| Formula | Case | Method | Remark | Result |
|---|---|---|---|---|
| CH3CH(CH3)OH adsorbed on Ru(0001) precovered with 1.9 (EtCp) per nm² | 1.59 nm² cell | rev-vdW-DF2 | - | shortest O–Ru bond length between adsorbate and surface 2.37 angstrom; longest C–C bond in the adsorbed species 1.52 angstrom; intramolecular C–O bond length of the adsorbed species 1.46 angstrom |
| EtCOOH adsorbed on bare RuO2(110) | coverage 0.85 per nm², intact | r2SCAN+rVV10 | the slab's magnetism is unchecked; the slab's magnetism is probably much exaggerated; at best metastable, as a reacted form is lower in r2SCAN+rVV10 | shortest bond from adsorbate O to surface Ru 2.07 angstrom; shortest H···O hydrogen-bond distance in O-H···O, adsorbate as donor 1.39 angstrom; largest O-H bond length change, adsorbed minus free molecule 0.096 angstrom; largest C-O bond length change, adsorbed minus free molecule -0.071 angstrom |